Simulation summary

When cubic CaZrO3 is calculated with r2SCAN, the computed Eg is 3.92 eV.
We ran PBE on ordered Sn0.5Ge0.5O2 (space group Cmmm, orthorhombic) ((001) biaxial strain, ε = -2%) and found that its lattice parameter a is 6.396 Å, its b is 6.512 Å, its c is 3.132 Å, its ρ is 6.500 g/cm3, its mean nearest-neighbour distance is 1.933 Å and its minimum first-shell coordination distance d_min of O is 1.869 Å.
We ran PBE on Al4HfZrC5 (space group R3m, rhombohedral) (+1.6% equibiaxial strain in (0001), other strain components zero) and found that its average DOS within approximately ±0.4 eV of the Fermi level is 0.155 states/eV per atom, its elastic strain energy is 9.145 meV/atom and its mean biaxial stress (tension positive) is 7.368 GPa.
When WMoO2S2 (space group P-6m2, hexagonal) (2 GPa) is calculated with LDA, the atomic volume is 13.5 A^3/atom.